Simulation summary

ωB97M-V//ωB97X-D3(BJ) predicts that the pre-reaction complex in the gas-phase reaction of HfI₄ with cyclo[NHSiH₂NHSiH₂] to give Hf(NHSiH₂NHSiH₂I)I₃ (singlet; second reactant: a molecular model of a silazane ring of two Si; surface modeled: silicon nitride) (remark: not checked against measurements; a structure keeps a stray imaginary mode) has an enthalpy at 298 K relative to the separated reactants of -91.6 kJ/mol.
ωB97M-V//ωB97X-D3(BJ) predicts that the product complex (PC) for the ligand exchange IrF₆(g) + SiCl₄(g) → IrClF₅(g) + SiCl₃F(g) (spin quartet) (remark: not checked against measurements; strong spin-orbit coupling is left out) has an enthalpy at 298 K relative to the separated reactants of -90.1 kJ/mol.
PBE0-D3(BJ)//ωB97X-D3(BJ) predicts that the reactant complex of the gas-phase abstraction Rh(C2H4)2(acac) + CH3 → Rh(CH3C(O)CHC(CH2)O)(C2H4)2 + CH4 (doublet; acac: acetylacetonate) (remark: not checked against measurements) has an enthalpy at 298 K relative to the separated reactants of -48.6 kJ/mol.
PBE0-D3(BJ)//ωB97X-D3(BJ) gives the product complex (PC) for the ligand exchange MoF₅(g) + AlH₃(g) → MoHF₄(g) + AlH₂F(g) (doublet spin state) (remark: not checked against measurements) an enthalpy at 298 K relative to the separated reactants of -258.9 kJ/mol.
ωB97M-V//ωB97X-D3(BJ) predicts that an intermediate of the gas-phase ligand exchange Rh(CH2CHCHCH2)Cp + Al(CH3)3 → Rh(CH2CHCHCH2)(CH3) + Al(CH3)2Cp (singlet, with both the old and the new bonds) (remark: not checked against measurements) has an enthalpy at 298 K relative to the separated reactants of 30.2 kJ/mol.
PBE0-D3(BJ)//ωB97X-D3(BJ) gives the reactant complex of the gas-phase reaction Si(CH3)2(N(CH3)2)2 + cyclo[NHSiH2NHSiH2] → Si(CH3)2(N(CH3)2)(cyclo[NSiH2NHSiH2]) + HN(CH3)2 (singlet; second reactant: a molecular model of a silazane ring of two Si; surface modeled: silicon nitride) (remark: not checked against measurements; a structure keeps a stray imaginary mode) an enthalpy at 298 K relative to the separated reactants of -23.2 kJ/mol.
r2SCAN-D4//ωB97X-D3(BJ) predicts that the product complex (PC) for the ligand exchange WF₆(g) + BH₃(g) → WHF₅(g) + BH₂F(g) (total electron spin 0) (remark: not checked against measurements) has an enthalpy at 298 K relative to the separated reactants of -41.0 kJ/mol.
PBE0-D3(BJ)//ωB97X-D3(BJ) gives an intermediate of the gas-phase reaction Zr(N(CH3)2)4 + cyclo[NHSiH2NHSiH2] → Zr(NHSiH2NHSiH2N(CH3)2)(N(CH3)2)3 (singlet, with both the old and the new bonds; second reactant: a molecular model of a silazane ring of two Si; surface modeled: silicon nitride) (remark: not checked against measurements; a structure keeps a stray imaginary mode) an enthalpy at 298 K relative to the separated reactants of -77.1 kJ/mol.
PW6B95-D3(BJ)//ωB97X-D3(BJ) predicts that an intermediate in the gas-phase exchange of ligands between Ta(CH₃O)₅ and AlH₃ to give TaH(CH₃O)₄ and AlH₂(CH₃O) (on the singlet surface, new bonds made with the old ones still present) (remark: not checked against measurements) has an enthalpy at 298 K relative to the separated reactants of -172.3 kJ/mol.
ωB97M-V//ωB97X-D3(BJ) predicts that the product complex of the gas-phase reaction Ti(N(CH3)2)4 + Si(NH2)4 → Ti(NHSi(NH2)3)(N(CH3)2)3 + HN(CH3)2 (singlet; second reactant: a molecular model of an amino group; surface modeled: silicon nitride) (remark: not checked against measurements) has an enthalpy at 298 K relative to the separated reactants of -46.7 kJ/mol.
r2SCAN-D4//ωB97X-D3(BJ) (ωB97X-V for some structures) predicts that the product complex (PC) for the ligand exchange MoOF₄(g) + Al(CH₃)₃(g) → MoO(CH₃)F₃(g) + Al(CH₃)₂F(g) (total electron spin 0) (remark: not checked against measurements) has an enthalpy at 298 K relative to the separated reactants of -176.7 kJ/mol.
PW6B95-D3(BJ)//ωB97X-D3(BJ) gives an intermediate of the gas-phase ligand exchange Rh(CH2CHCH2)3 + BCl3 → Rh(CH2CHCH2)2Cl + BCl2CH2CHCH2 (singlet, with both the old and the new bonds) (remark: not checked against measurements) an enthalpy at 298 K relative to the separated reactants of -89.6 kJ/mol.